At the GGA-PBE level, trigonal Rb-Hg compound Rb5Hg3 (P3m1) (on the lattice of Rb5Ag3) shows a density of states within about 0.2 eV of the Fermi level of 0.614 states/eV per atom.
At the GGA-PBE level, Cu3Au-type TaIr3 shows a density of states within about 0.2 eV of the Fermi level of 0.366 states/eV per atom, a mean Fermi velocity of 6.015 10⁵ m/s, a shear modulus (Hill average) of 215.2 GPa, a Young's modulus (Hill average) of 531.4 GPa, an elastic constant C11 of 547.4 GPa and an elastic constant C12 of 227.0 GPa.
At the GGA-PBE level, Mn2FeNi3 (Pmmm) (-3% uniaxial strain along [100], other dimensions held) shows a density of states within about 0.2 eV of the Fermi level of 1.182 states/eV per atom, a spin polarisation near the Fermi level of 29.39 % and a largest spin moment on one atom of 2.276 μB.
According to GGA-PBEsol, hexagonal HfWN2 (hafnium tungsten nitride) (P-6m2) (+2.4% biaxial strain in the (0001) plane) has a density of states within about 0.2 eV of the Fermi level of 0.400 states/eV per atom and a mean Fermi velocity of 3.018 10⁵ m/s.
According to r2SCAN+rVV10, orthorhombic VWSi4 (vanadium tungsten silicide) (Cmmm) has a density of states within about 0.2 eV of the Fermi level of 0.307 states/eV per atom.
According to r²SCAN, trigonal ZrTe2 (zirconium telluride) (P-3m1) has a density of states within about 0.2 eV of the Fermi level of 0.274 states/eV per atom and a mean Fermi velocity of 5.138 10⁵ m/s.
According to LDA, tetragonal RbGaCuAs2 (rubidium gallium copper arsenide) (P-4m2) (at 6 GPa) (remark: doubtful) has a density of states within about 0.2 eV of the Fermi level of 0.194 states/eV per atom.
At the GGA-PBEsol level, orthorhombic ordered Ta0.75Nb0.25C (Pmmm) shows a density of states within about 0.2 eV of the Fermi level of 0.300 states/eV per atom.
At the LAK level, orthorhombic Ti3V2N5 (titanium vanadium nitride) (Immm) shows a density of states within about 0.2 eV of the Fermi level of 0.636 states/eV per atom.
According to r²SCAN, B2NSb (P-3m1) has a density of states within about 0.2 eV of the Fermi level of 0.208 states/eV per atom.
According to GGA-PBE, tetragonal Ba2SbNbO6 (P4/mmm) (remark: doubtful) has a density of states within about 0.2 eV of the Fermi level of 0.171 states/eV per atom.
At the WC level, monoclinic Pd-Ru-Co-Pt compound PdRuCo4Pt2 (P2/m) shows a density of states within about 0.2 eV of the Fermi level of 1.295 states/eV per atom, a spin polarisation near the Fermi level of -31.79 % and a largest spin moment on one atom of 1.878 μB.